DFT results

| Compound | Symmetry | Case | experiment | Method | Result |
|---|---|---|---|---|---|
| Nb₂CoAl₃ | No. 123 | - | - | r2SCAN | crystallographic density D_x 6.05 g cm⁻³; signed distance to the hull of all other phases (positive above) 45 meV per atom; E_coh 5.16 eV atom⁻¹; N(E_F) 0.37 per eV per atom |
| Mg₂Zn (1 3 0) | No. 72 | - | - | r2SCAN | E_surf 0.87 J m-2 |
| MnUO₄ | No. 74 | - | density 7.57 g/cm³ (X-ray density) | r2SCAN+U | crystallographic density D_x 7.56 g cm⁻³; signed distance to the hull of all other phases (positive above) 17 meV per atom |
| Ti₃Pd₂Te | No. 139 | - | - | r2SCAN | calculated bandgap 0.00 eV |
| Zn₈(NH₂)₃(OH)₂F₁₁ | No. 6 | - | - | HSE06 | formation energy per atom -1.61 eV atom⁻¹ |
| Sc6Cu6Be14Zn3 | R-3m | (10-11) surface | - | r2SCAN | E_surf 1.98 J m-2 |
| Tb₄As₂Se₃ | No. 8 | - | - | r2SCAN+rVV10 | crystallographic density D_x 7.00 g cm⁻³; signed distance to the hull of all other phases (positive above) 26 meV per atom |
| MgPtCd | F-43m | - | - | r2SCAN | formation energy per atom -0.49 eV atom⁻¹ |
| CrGe₂ | No. 140 | - | - | PBEsol | crystallographic density D_x 7.64 g cm⁻³; signed distance to the hull of all other phases (positive above) 4 meV per atom; N(E_F) 0.48 per eV per atom |
| PmAl₃ | No. 194 | - | - | r2SCAN | atomic volume 20.7 Å³/atom |
| Lu₂Y₂Ge₃ | No. 199 | - | - | r2SCAN | formation energy per atom -0.96 eV atom⁻¹ |
| PbFCl-type LaSF (0 0 1) | - | - | - | r2SCAN | E_surf 0.59 J m-2 |